Simulation summary

Formula & System & Method & Remark & Result \\
\hline
SiCl3I on Si-terminated NbSi2(10-12) & - & r2SCAN+rVV10//rev-vdW-DF2 & the same calculation in rev-vdW-DF2 missed its lab check on binding energies & harmonic free energy of adsorption at 10 Pa and 200 °C 0.71 eV; harmonic free energy of adsorption at 10 Pa and 300 °C 0.96 eV; harmonic free energy of adsorption at 10 Pa and 400 °C 1.21 eV \\
the gas-phase dissociative ionization e⁻ + Cu(acac)(PF3) → Cu(PF3) + acac⁺ (rearranged) + 2 e⁻ & acac: acetylacetonato & ωB97M-V//ωB97X-D3(BJ) & not checked against measurements & thermochemical threshold at 0 K 12.76 eV \\